{"compound": "orthorhombic ZrMoSi(001)", "space_group": "Pnma", "system": "4.1 Å thick", "method": "HSE06", "remark": "doubtful: it includes the strain energy of another functional's geometry", "surface energy per unit area [J/m²]": 2.73}
{"compound": "tetragonal MoSn₅(100)", "space_group": "I4/mcm", "system": "3.6 Å thick", "method": "HSE06", "vacuum work function [eV]": 4.44}
{"compound": "monoclinic PbBiO₂F", "space_group": "P2₁/m", "method": "PBEsol", "theoretical minimum direct energy gap [eV]": 2.431}
{"compound": "hexagonal Zr₃TiWSi₃", "space_group": "P6̄c2", "system": "neutral zirconium self-interstitial (Zrᵢ), supercell size: 32 atoms, reference: pure elements", "method": "LDA", "remark": "doubtful: it includes the strain energy of another functional's geometry", "formation energy [eV]": 2.85}
{"compound": "tetragonal Rb₂PoBr₆", "space_group": "I4/m", "method": "LDA", "theoretical widest DOS gap near the Fermi level E_F [eV]": 2.494, "theoretical occupied-unoccupied gap [eV]": 2.494}
{"compound": "rhombohedral Ta₂WB₆", "space_group": "R3̄m", "method": "MACE-MPA-0 (machine-learned potential)", "speed of sound (shear waves, polycrystal) [km/s]": 3.878, "θ_D^el [K]": 610.4}
{"compound": "tetragonal CrFe₂Ni₉", "space_group": "P4/mmm", "method": "r2SCAN", "density of states within about 0.4 eV of the Fermi energy [states/eV per atom]": 0.736, "spin polarization around the Fermi energy [%]": -4.41, "maximum spin magnetic moment on a single atom [Bohr magnetons]": 3.213}
{"compound": "LaAuS2", "space_group": "Pmma", "system": "(001) surface, 5.8 Å film", "method": "HSE06", "surface energy per unit area [J/m²]": 0.24}
{"compound": "tetragonal V₂Pd(100)", "space_group": "P4/nmm", "system": "5.9 Å thick", "method": "LDA", "remark": "doubtful: it includes the strain energy of another functional's geometry", "surface energy per unit area [J/m²]": 3.07}
{"compound": "Al5N4As", "space_group": "Cm", "system": "Si substituting for Al (next to 4 N), 1 in 15", "method": "PBEsol", "density of states within about 0.4 eV of the Fermi energy [states/eV per atom]": 0.090}
{"compound": "orthorhombic HgZn₃O₄", "space_group": "Pmn2₁", "system": "nitrogen substituting for oxygen (N_{O}) (site 2 of 3), site fraction 1/16", "method": "M06-2X", "theoretical widest DOS gap near the Fermi level E_F [eV]": 4.333, "theoretical occupied-unoccupied gap [eV]": 4.333, "net spin magnetization integrated over the cell [Bohr magnetons]": 1, "maximum spin magnetic moment on a single atom [Bohr magnetons]": 0.527}
{"compound": "trigonal KBiS₂(112̄0)", "space_group": "P3̄m1", "system": "8.1 Å thick", "method": "PBEsol+D3(BJ)", "E_vac − E_CBM [eV]": 2.54}
{"compound": "L12 CrNi₃", "method": "PBEsol", "lattice parameter a [angstrom]": 3.496}
{"compound": "CsCl-type FeSi", "system": "gallium substituting for silicon (Ga_{Si}), site fraction 1/16", "method": "PBEsol", "density of states within about 0.4 eV of the Fermi energy [states/eV per atom]": 0.275}
{"compound": "orthorhombic In₃Ga₂P₅(100)", "space_group": "Imm2", "system": "8.0 Å thick", "method": "LDA", "E_vac − E_CBM [eV]": 4.19}
{"compound": "1T-VSe₂", "method": "HSEsol", "maximum spin magnetic moment on a single atom [Bohr magnetons]": 1.366}
{"compound": "orthorhombic Zr₂Al₃(100)", "space_group": "Fdd2", "system": "7.2 Å thick", "method": "r2SCAN", "density of states within about 0.2 eV of the Fermi energy [states/eV per atom]": 0.741}
{"compound": "tetragonal U₂N₂Te(101)", "space_group": "I4/mmm", "system": "3.7 Å thick", "method": "PBEsol+SOC", "net magnetization [Bohr magnetons per atom]": 0.64}
{"compound": "orthorhombic MgZrCo", "space_group": "Cmcm", "system": "neutral zirconium-site vacancy (V_{Zr}), supercell of 36 atoms", "method": "HSE12s", "density of states within about 0.4 eV of the Fermi energy [states/eV per atom]": 0.475, "spin polarization around the Fermi energy [%]": -1.36, "maximum spin magnetic moment on a single atom [Bohr magnetons]": 1.904}
{"compound": "tetragonal Ta₅WAu₂", "space_group": "P4̄m2", "method": "HSE12", "theoretical VBM–CBM gap [eV]": 0.00}
{"compound": "cubic LiMgPtSb(110)", "space_group": "F4̄3m", "system": "4.6 Å thick", "method": "PET-OMAD-S (machine-learned potential)", "surface energy per unit area [J/m²]": 0.60}
{"compound": "monoclinic Ru₂O₅", "space_group": "C2/c", "system": "sulfur substituting for oxygen (S_{O}) (site 2 of 3), site fraction 1/20", "method": "vdW-DF2", "density of states within about 0.4 eV of the Fermi energy [states/eV per atom]": 0.658}
{"compound": "half-Heusler MgPdSb(110)", "system": "19.9 Å thick", "method": "HSE06", "theoretical VBM–CBM gap [eV]": 0.00}
{"compound": "monoclinic Ca₂CuF₈", "space_group": "C2/m", "method": "SevenNet-0+D3(BJ) (machine-learned potential)", "formation enthalpy [eV/atom]": -2.63}